Relaxed structures from a DFT study of P at the Σ9 (114)[1-10] symmetric tilt grain boundary in bcc W

They can include metastable forms and reference structures, such as a clean host or a free molecule. Learned potentials proposed many of the starting structures, and made any amorphous part.

A bicrystal and its third vector (PW136), relaxed in r2SCAN:
137
Lattice="8.9633 0 0.0049 0 9.507 0.0091 0.0142 0.0251 26.1971" pbc="T T T"
W 3.364 2.413 0.055
W 7.843 2.411 0.061
W 1.12 7.172 0.054
W 5.603 7.174 0.055
W 1.125 4.505 0.343
W 5.603 4.507 0.323
W 3.358 9.258 0.349
W 7.846 9.257 0.346
W 1.12 1.887 1.449
W 5.603 1.885 1.45
W 3.363 6.64 1.448
W 7.842 6.639 1.448
W 3.36 4.041 2.114
W 7.841 4.043 2.117
W 1.121 8.794 2.12
W 5.603 8.796 2.12
W 3.361 1.347 2.865
W 7.844 1.349 2.868
W 1.12 6.101 2.857
W 5.6 6.1 2.862
W 1.12 3.48 3.604
W 5.602 3.481 3.6
W 3.36 8.234 3.603
W 7.843 8.234 3.605
W 1.119 0.82 4.367
W 5.602 0.819 4.367
W 3.36 5.571 4.365
W 7.842 5.572 4.368
W 3.358 2.943 5.091
W 7.843 2.946 5.097
W 1.121 7.696 5.098
W 5.602 7.696 5.095
W 3.36 0.305 5.845
W 7.845 0.305 5.845
W 1.117 5.059 5.84
W 5.601 5.057 5.844
W 1.117 2.422 6.602
W 5.603 2.421 6.595
W 3.36 7.172 6.591
W 7.846 7.176 6.598
W 3.356 4.527 7.343
W 1.12 9.291 7.342
W 5.603 9.283 7.339
W 7.845 4.532 7.357
W 3.356 1.902 8.075
W 7.842 1.906 8.073
W 5.61 6.645 8.079
W 1.12 6.653 8.088
W 1.119 4.024 8.833
W 5.595 4.019 8.827
W 3.365 8.753 8.813
W 7.844 8.772 8.824
W 1.111 1.365 9.607
W 5.59 1.368 9.575
W 3.368 6.085 9.558
W 7.851 6.101 9.586
W 1.119 8.235 10.34
W 5.632 8.234 10.335
W 3.349 3.493 10.361
W 7.829 3.507 10.367
W 3.392 0.79 10.967
W 7.782 0.833 11.016
W 5.611 5.528 11.045
W 1.137 5.568 11.083
W 3.45 7.609 11.712
W 1.107 3.007 11.773
W 5.553 2.969 11.769
W 7.857 7.696 11.762
W 5.662 7.093 13.148
W 0.326 0.294 13.159
W 3.327 2.315 13.172
W 7.822 2.499 13.154
W 1.192 7.215 13.15
P 2.698 9.394 13.17
W 3.392 5.016 13.425
W 5.78 0.247 13.501
W 7.899 5.129 13.519
W 1.122 2.942 14.586
W 5.586 2.93 14.563
W 3.463 7.61 14.618
W 7.886 7.663 14.585
W 1.164 5.525 15.221
W 7.817 0.807 15.307
W 5.629 5.509 15.27
W 3.418 0.771 15.355
W 3.375 3.452 16.003
W 7.862 3.468 16.01
W 1.152 8.219 16.006
W 5.651 8.203 16.014
W 1.14 1.328 16.756
W 5.623 1.335 16.766
W 3.395 6.054 16.767
W 7.876 6.07 16.754
W 1.148 3.987 17.515
W 5.625 3.98 17.513
W 3.393 8.72 17.53
W 7.873 8.729 17.525
W 1.15 6.613 18.23
W 5.635 6.607 18.25
W 3.386 1.862 18.263
W 7.871 1.868 18.266
W 3.386 4.496 19
W 7.873 4.501 18.999
W 5.632 9.248 18.998
W 1.149 9.253 18.998
W 1.145 2.387 19.749
W 7.874 7.14 19.749
W 5.632 2.386 19.753
W 3.389 7.136 19.752
W 3.39 0.274 20.5
W 7.872 0.273 20.501
W 1.146 5.027 20.492
W 5.631 5.026 20.495
W 3.389 2.908 21.24
W 7.87 2.909 21.246
W 1.151 7.658 21.233
W 5.631 7.658 21.235
W 1.149 0.785 21.974
W 5.632 0.783 21.973
W 3.39 5.536 21.976
W 7.871 5.537 21.975
W 1.149 3.448 22.744
W 5.631 3.447 22.745
W 3.39 8.201 22.74
W 7.872 8.2 22.739
W 3.391 1.312 23.507
W 7.872 1.312 23.505
W 1.149 6.068 23.498
W 5.63 6.067 23.502
W 3.389 4.024 24.184
W 7.871 4.024 24.191
W 1.15 8.777 24.177
W 5.632 8.774 24.175
W 1.15 1.849 24.892
W 5.63 1.845 24.891
W 3.391 6.604 24.893
W 7.872 6.604 24.893

A bicrystal and its third vector (PW68), relaxed in r2SCAN:
69
Lattice="6.7224 -4.7535 -0.0019 2.2408 4.7535 0.0065 0.0133 0.0293 26.3033" pbc="T T T"
W 5.608 -2.342 0.053
W 3.367 2.409 0.053
W 3.367 -0.256 0.341
W 7.85 -0.254 0.336
W 1.127 1.881 1.449
W 5.607 1.882 1.448
W 1.124 -0.717 2.11
W 5.607 -0.716 2.114
W 5.607 -3.411 2.858
W 3.365 1.342 2.863
W 3.364 -1.278 3.595
W 7.847 -1.281 3.602
W 1.123 0.813 4.366
W 5.606 0.814 4.365
W 5.607 -1.816 5.088
W 3.363 2.937 5.094
W 3.363 0.299 5.845
W 7.847 0.299 5.843
W 3.365 -2.336 6.587
W 7.848 -2.338 6.597
W 1.125 -0.226 7.34
W 5.605 -0.23 7.335
W 5.61 -2.864 8.062
W 3.363 1.898 8.083
W 3.364 -0.755 8.817
W 7.844 -0.75 8.821
W 1.122 1.337 9.603
W 5.603 1.34 9.551
W 5.612 -1.271 10.345
W 3.363 3.476 10.352
W 3.418 0.821 11.014
W 7.798 0.813 11.024
W 3.412 -1.857 11.746
W 7.842 -1.779 11.781
W 5.654 -2.281 13.195
P 2.672 -0.015 13.211
W 0.307 0.246 13.226
W 3.422 2.41 13.218
W 5.756 0.342 13.636
W 3.437 -1.845 14.674
W 7.863 -1.837 14.672
W 3.433 0.805 15.42
W 7.82 0.79 15.399
W 5.643 -1.293 16.105
W 3.38 3.472 16.098
W 1.145 1.318 16.855
W 5.631 1.329 16.883
W 3.389 -0.777 17.614
W 7.87 -0.778 17.629
W 5.634 -2.89 18.363
W 3.389 1.871 18.356
W 5.629 -0.251 19.101
W 1.152 -0.25 19.093
W 3.391 -2.361 19.85
W 1.149 2.392 19.854
W 3.389 0.279 20.6
W 7.871 0.279 20.604
W 5.63 -1.841 21.341
W 3.39 2.913 21.34
W 1.15 0.789 22.078
W 5.632 0.789 22.079
W 3.391 -1.301 22.84
W 7.873 -1.301 22.845
W 5.633 -3.434 23.603
W 3.393 1.317 23.608
W 1.15 -0.725 24.279
W 5.634 -0.726 24.283
W 1.152 1.855 24.996
W 5.632 1.853 24.996
